Simulation summary

SevenNet-l3i5 (machine-learned potential) gives TiGe2O6 (space group P-31m, no. 162) an elastic constant C44 of 140.7 GPa, a Poisson's ratio (Hill average) of 0.262, a longitudinal speed of sound in a polycrystal of 8.323 km/s, a transverse speed of sound in a polycrystal of 4.727 km/s and an elastic Debye temperature of 728.6 K. rVV10 predicts that HfMn2S6 (space group P-3m1) has an elastic constant C44 of 12.22 GPa, a largest spin moment on one atom of 2.944 μB and a Poisson's ratio (Hill average) of 0.229. PET-OMAD-S (machine-learned potential) gives BeCd3S3Te (space group P3m1, no. 156) an elastic constant C44 of 12.96 GPa and a Poisson's ratio (Hill average) of 0.414. PET-OMAD-S+D3(BJ) (machine-learned potential) predicts that Rb4SSe (space group R-3m) has an elastic constant C44 of 7.86 GPa, a Poisson's ratio (Hill average) of 0.343, a longitudinal speed of sound in a polycrystal of 2.879 km/s, a transverse speed of sound in a polycrystal of 1.409 km/s and an elastic Debye temperature of 140.8 K. DFT-LDA predicts that ZnHg3STe3 (space group R3m, no. 160) has an elastic constant C44 of 13.50 GPa, a Poisson's ratio (Hill average) of 0.359, a longitudinal speed of sound in a polycrystal of 3.099 km/s, a transverse speed of sound in a polycrystal of 1.453 km/s and an elastic Debye temperature of 157.0 K. PET-OMAD-S (machine-learned potential) gives AlIn3P3Sb (space group R3m, no. 160) an elastic constant C44 of 24.31 GPa, a Poisson's ratio (Hill average) of 0.302, a Vickers hardness (empirical estimate) of 4.176 GPa, a longitudinal speed of sound in a polycrystal of 4.572 km/s, a transverse speed of sound in a polycrystal of 2.435 km/s and an elastic Debye temperature of 273.1 K. PET-OMat-S (machine-learned potential) predicts that Al3FeTaZr (space group R3m, no. 160) has an elastic constant C44 of 87.80 GPa, a Poisson's ratio (Hill average) of 0.257, a longitudinal speed of sound in a polycrystal of 5.777 km/s, a transverse speed of sound in a polycrystal of 3.303 km/s and an elastic Debye temperature of 434.6 K. PET-OMat-S (machine-learned potential) gives MgAg2SiTe4 (space group I-4) an elastic constant C44 of 19.79 GPa, a Poisson's ratio (Hill average) of 0.334, a longitudinal speed of sound in a polycrystal of 3.386 km/s, a transverse speed of sound in a polycrystal of 1.692 km/s and an elastic Debye temperature of 178.1 K. PET-OMAD-S (machine-learned potential) predicts that Mg2BeP2 (space group P3m1) has an elastic constant C44 of 18.88 GPa, a Poisson's ratio (Hill average) of 0.298, a longitudinal speed of sound in a polycrystal of 6.557 km/s, a transverse speed of sound in a polycrystal of 3.514 km/s and an elastic Debye temperature of 450.5 K. PET-OMAD-S (machine-learned potential) gives Al4Sb3As (space group R-3m) an elastic constant C44 of 43.40 GPa, a Poisson's ratio (Hill average) of 0.310, a longitudinal speed of sound in a polycrystal of 4.453 km/s, a transverse speed of sound in a polycrystal of 2.334 km/s and an elastic Debye temperature of 278.8 K. SevenNet-l3i5 (machine-learned potential) predicts that NaZnAsO4 (space group I-4) has an elastic constant C44 of 26.63 GPa, a Poisson's ratio (Hill average) of 0.306, a longitudinal speed of sound in a polycrystal of 4.093 km/s, a transverse speed of sound in a polycrystal of 2.162 km/s and an elastic Debye temperature of 290.2 K. DFT (PBEsol) predicts that Sn5SSe2Te2 (space group R-3m, no. 166) has an elastic constant C44 of 50.84 GPa, a Poisson's ratio (Hill average) of 0.255, a longitudinal speed of sound in a polycrystal of 3.887 km/s, a transverse speed of sound in a polycrystal of 2.229 km/s and an elastic Debye temperature of 244.3 K.